First-principles data

amorphous oxide of In and Zn in the atomic ratio 5:1, O atom (bonded to 3 In; 3.73 Å from the defect) at interstitial H (charge -1; as a hydroxyl; nearest metals In at 2.5 Å, In at 2.6 Å, In at 2.6 Å, In at 2.8 Å and In at 2.9 Å); LAK on r2SCAN geometries (remark: such values missed their lab check; a learned potential made the glass; it may ionize in a larger cell; metals trap two of the electrons, and in HSE06 such forms are almost never as stable as charge +1); quadrupole coupling C_Q of ¹⁷O: 3.83 MHz
Si–C bond cleavage by aqueous OH⁻ in the low-k organosilicate cluster model Si(OH)3-CH3, 6 further explicit waters, etchant at 1 mol/L, associative path; ωB97M-V/SMD//B3LYP-D4 (remark: this method missed its lab check); electronic energy of the reactant complex relative to the separated reactants: -76.5 kJ/mol; electronic energy of the first transition state relative to the separated reactants (Si-O forms and H transfer): -13.2 kJ/mol; electronic energy of the intermediate relative to the separated reactants (adduct): -39.6 kJ/mol; electronic energy of the second transition state relative to the separated reactants (Si-C breaks and H transfer): 60.4 kJ/mol; electronic energy of the product complex relative to the separated reactants: -163.7 kJ/mol
BiSbTe3 in P2/m, Au on Bi's site, an ordered alloy; r2SCAN+rVV10; distance from the Au atom to its nearest neighbour, Te (charge -2): 2.65 Å; displacement of the Au atom from the lattice site (charge -2): 1.28 Å
amorphous Si2N2O, reaction Si-N + HCl → Si-Cl + H-N of one molecule with one Si-N bond, at one 1.72 Å bond picked for a low transition state, with the attacked Si bonded to 1 O and 3 N, and the leaving N to 3 Si at angles of 87° and 122° to the bond, before the molecule comes; r2SCAN+rVV10 (remark: a learned potential made the glass); Bader charge of the attacked Si: 3.13 e; Bader charge of the leaving N: -2.29 e
S solute atom at a CSL interface of Cu(111) and Mo(110), one solute atom per 1.11 nm², matched at 10:8 surface cells, rotated by 5.3°, Mo strained by 0.3% and -1.7%; RPBE (remark: the same calculation in r2SCAN missed its lab check; an idealized interface, with no sites tried inside the Mo; the conductor would break within itself first); Rice-Wang change in the work of separation per solute atom (negative if embrittling) (solute on the Mo fracture surface): -2.92 eV
AlN(10-10) with one NH2 on each surface Al atom and one H on each surface N atom, Hf atom (bonded to 4 N, and to N of the surface) of intact adsorbed Hf(NMe2)4, coverage 1.08 per nm²; PBEsol ΔSCF on r2SCAN+rVV10 geometries (remark: not checked against measurements; less sure for a transition metal in a compound); core-level Hf 4f7/2 binding-energy shift (relative to Hf bonded to 4 N in gaseous Hf(NMe2)4): -1.32 eV
SiH2Cl2* → SiH2Cl* + Cl* on CoSi2(111), Si-terminated, 0.7 iPr-DAD nm⁻² precoverage, 1.49 nm² cell, iPr-dad: 1,4-diisopropyl-1,4-diazabutadiene; harmonic transition-state theory on RPBE//rev-vdW-DF2; log10 of the backward rate constant in s⁻¹ (300 °C, per site at unit coverages): 0.2; log10 of the reaction probability per collision from the gas (300 °C, if the layer doesn't block it): -12.6
amorphous oxide of In and Ga in the atomic ratio 1:2, O atom (bonded to 1 In and 2 Ga at 1.86 to 2.21 Å), defect-free, quenched sample 7; HSE06 on r2SCAN geometries (remark: such values missed their lab check; a learned potential made the glass); quadrupole coupling C_Q of ¹⁷O: 4.21 MHz
reaction Ru(cymene)(tmm)* → Ru(tmm)* + cymene* on Ru(0001) precovered with 7.5 NH per nm², 1.59 nm² cell, cymene: p-cymene, tmm: trimethylenemethane; harmonic transition-state theory on r2SCAN+rVV10//rev-vdW-DF2 (remark: the same calculation in rev-vdW-DF2 missed its lab check on clean surfaces' barriers; the layer has a lower arrangement that the search missed; the path may rise further; only an estimate, as no saddle converged; may be too fast, as any rise to the separated fragments isn't counted); log10 of the forward rate constant in s⁻¹ (200 °C): 4.7; log10 of the forward rate constant in s⁻¹ (300 °C): 6.0; log10 of the forward rate constant in s⁻¹ (400 °C): 7.0; log10 of the reaction probability per collision from the gas (300 °C, if the layer doesn't block it): -2.3
H3PO4-assisted hydrolysis of the Si–N bond in the SiCN cluster model SiF3-N(CH3)2 in aqueous solution, 3 further explicit waters, etchant at 1 mol/L, associative path; r2SCAN-D4/SMD//B3LYP-D4 (remark: this method missed its lab check; no saddle was found, so a constrained structure stands in for it); Gibbs energy of the fourth transition state relative to the separated reactants (Si-N breaks, 25 °C): -13.8 kJ/mol
zero-bias junction of FE HfO2(001) (Pca2_1) with Ti-terminated TiN(111) on both sides, 8 cation planes thick, rock-salt TiN strained to fit the film, abrupt single-domain model, polarization counted from cubic fluorite, with 1/2 O added and 1/2 H added for each outermost cation at its top interface, polarized away from the top interface; PBEsol on r2SCAN+rVV10 geometries (remark: not checked against measurements); out-of-plane electric field in the film (negative if it opposes the polarization): 0.8 MV/cm
a-InGaZnO (In:Ga:Zn = 10:1:1), O atom (bonded to 3 In and 1 Zn; 3.32 Å from the defect) at an O vacancy with one H 2.6 Å away (charge -1; as H on metal; the missing O was bonded to 3 In; the metals nearest to the vacant site are In at 1.9 Å, In at 2.2 Å, In at 2.3 Å, In at 2.9 Å and Zn at 3.2 Å); DFT (r2SCAN) (remark: such values missed their lab check; a learned potential made the glass; it may ionize in a larger cell; metals trap two of the electrons, and in HSE06 such forms are almost never as stable as charge +1); quadrupole coupling C_Q of ¹⁷O: 1.66 MHz; field-gradient asymmetry η: 0.50
polar orthorhombic (Pca21) Hf0.5Zr0.5O2 with Ta on 12.5% of the cation sites and N on 6.25% of the anion sites, stress-free, one quasi-random Hf14Zr14Ta4O60N4 cell, single domain, axis 1 the long one and 3 along the polarization as counted from fluorite; DFT (LDA) (remark: not checked against measurements); elastic constant C11: 426 GPa; elastic constant C22: 418 GPa; elastic constant C33: 410 GPa; elastic constant C23: 145 GPa; elastic constant C13: 136 GPa; elastic constant C12: 170 GPa
ZrHfO4 in Pc, no. 7, nearest-neighbor Mg_Hf–Ta_Hf pair, polar orthorhombic phase, Hf and Zr in alternate (001) planes, charge -2, spin 1/2, about C1 symmetry, nucleus: Zr with 7 O at 2.04 to 2.27 Å, 3.41 Å from the atom with the most spin; PBEsol on HSE06 geometries (remark: hardly checked against measurements for such a metal; the isotropic part lacks core polarization); axial ⁹¹Zr hyperfine coupling b (A∥ = a + 2b): -0.84 MHz
amorphous HfO2 slab bearing 6.7 F atoms per nm² of surface, band of the Hf-F stretch of F bonded to two Hf (3 modes per cell), 1.2 nm² cell; r2SCAN+rVV10 (remark: such values missed their lab check in r2SCAN+rVV10; one small patch, and a learned potential made the glass; less sure, as it couples to atoms that were held); harmonic wavenumber (intensity-weighted mean): 470 cm-1
HfN in Fm-3m, no. 225, freestanding nanowire (growth direction [100], diameter 0.62 nm), 12 atoms per repeat, as Hf6N6, 300 K, current along the wire; PBEsol on rescaled r2SCAN geometries (remark: not checked against measurements); ballistic conductance: 5.01 G₀; ballistic conductance per cross-sectional area: 1.29 ×10¹⁵ S/m²; ratio to the bulk's ballistic conductance per area: 1.19; ratio to the bulk's conductivity (at the same constant relaxation time): 0.835